Simulation summary

MgSnSe3 in R-3 by PET-OMat-S (machine-learned potential) -> atomic volume 25.4 Å³ per atom
CsRb2Ir3Te6 in No. 8 by DFT-PBEsol -> lowest ω_opt(Γ) (< 0 if imaginary) 52.25 cm-1
CrAuSe4 in P2/m by GAM -> density of states within about 0.4 eV of the Fermi energy 0.216 states/eV per atom, largest atomic spin magnetic moment 3.425 Bohr magnetons
antifluorite Mg2Ge in Fm-3m by DFT (r2SCAN) -> unit-cell parameter a 6.355 angstrom, ρ 3.138 g cm⁻³, mean nearest-neighbour distance 2.752 angstrom, d_min(Mg–any atom) 2.752 angstrom; vs measured: a = 6.38 Å (antifluorite, 298 K), density 3.08 g/cm³ (antifluorite)